First-principles data

We ran r²SCAN on tetragonal titanium monoaluminide (P4/mmm) (L10 structure, in uniaxial strain normal to (100), lateral lattice held) (remark: not checked against measurements; run without spin, though a magnetic state lies lower at the highest stress; in r2SCAN an instability sets in before the peak) and found that its theoretical strength σth without Poisson contraction (uniaxial strain, first Cauchy stress peak) is 24.9 GPa, its engineering strain corresponding to the ideal tensile strength is 27 % and its ideal strength divided by the uniaxial-strain modulus is 0.132.
When ZnO (P63mc) (wurtzite structure, in uniaxial strain normal to (11-20), lateral lattice held) is calculated with r²SCAN (remark: not checked against measurements; in r2SCAN an instability sets in before the peak), the theoretical strength σth without Poisson contraction (uniaxial strain, first Cauchy stress peak) is 27.6 GPa, the engineering strain corresponding to the ideal tensile strength is 24 % and the ideal strength divided by the uniaxial-strain modulus is 0.130.